DFT results

Al(C2H5)3 adsorbed on Al/Ni-terminated NiAl(110) precovered with 6.4 Cl per nm², 0.94 nm² cell / RPBE//rev-vdW-DF2 (remark: the same calculation in rev-vdW-DF2 missed its lab check on clean surfaces; the layer rearranges into a higher form than its reference, and a lower one may exist; it may split as it lands; the search may have missed a lower arrangement of the layer) / adsorption energy, with more negative values meaning stronger binding: 0.59 eV
aqueous cleavage of the Ge-Ge bond of Ge(GeH3)(OH)2-GeH3 (a cluster model of germanium) by acid hydrolysis with H3O⁺, 3 more waters included explicitly, 1 mol dm⁻³ etchant, proceeds directly with no adduct / r2SCAN-D4/SMD//B3LYP-D4 (remark: this method missed its lab check; the change with temperature is unreliable; probably too high, as the hydronium must stay beside the bond; ωB97M-V's barriers for Ge and SiGe are far above those from measured etch rates) / lg(k/s⁻¹) per bond from Eyring theory at 80 °C and c(etchant) = 1 mol/L: -13.5 / lg(k/s⁻¹) per bond from Eyring theory at 160 °C and c(etchant) = 1 mol/L: -10.6
Ta diffusion along the (10-11)[1-210] symmetric tilt grain boundary in hcp Ru / r2SCAN (remark: this method missed its lab check) / Q along [1-210] (formation + migration): 3.88 eV / Q along [10-1-2] (formation + migration): 4.57 eV / activation energy difference relative to bulk diffusion, along the easiest direction: -1.22 eV / lowest grain-boundary diffusion activation energy relative to bulk, including the segregation energy: -1.58 eV
Nb(cyclo[CCHCHCHCH]) adsorbed on Si-terminated NbSi2(10-12) / r2SCAN+rVV10//rev-vdW-DF2 (remark: the same calculation in rev-vdW-DF2 missed its lab check) / formation energy referenced to solid Nb and gas-phase CH4 and H2: 4.38 eV
orthorhombic ZrNbP in Pnma, r²SCAN meta-GGA geometry, axes labelled c, a, b from longest to shortest / r2SCAN / ballistic conductance per unit area across the (001) plane: 0.398 ×10¹⁵ S/m² / ballistic conductance per unit area across the (100) plane: 0.407 ×10¹⁵ S/m² / ballistic conductance per unit area across the (010) plane: 0.351 ×10¹⁵ S/m² / ballistic conductance per unit area across the (110) plane: 0.366 ×10¹⁵ S/m² / ballistic conductance per unit area across the (101) plane: 0.406 ×10¹⁵ S/m² / ballistic conductance per unit area across the (011) plane: 0.356 ×10¹⁵ S/m²
added Rh atom in a-Al2O3, q = +3 e, Fermi level in mid-gap, arithmetic mean over the global-minimum sites of the cells / DD-PBE0 on r2SCAN geometries (remark: not checked against measurements; a learned potential made the glass) / solution energy (atomic Rh reference): -0.41 eV
amorphous In-Ga-Zn oxide (In:Ga:Zn = 3:1:2), O atom (bonded to 3 In and 1 Ga; 3.25 Å from the defect) at an O vacancy (charge 0; the missing O was bonded to 2 In, 1 Ga and 1 Zn; nearest metals Ga at 1.5 Å, In at 1.9 Å, Zn at 2.0 Å, In at 2.6 Å and Ga at 3.0 Å) / HSE06 on r2SCAN geometries (remark: such values missed their lab check; a learned potential made the glass) / ¹⁷O quadrupolar coupling constant C_Q: -2.66 MHz
gaseous tungsten hexachloride (WCl6), W atom (bonded to 6 Cl), isolated molecule / HSE06 ΔSCF on r2SCAN+rVV10 geometries (remark: its lab check passed, but lacked some of these elements; its calibration, in a metal, may not carry over; functionals disagree widely; less sure for a transition metal in a compound) / W 4f7/2 CEBE (vs. vacuum, calibrated to one measured line): 43.82 eV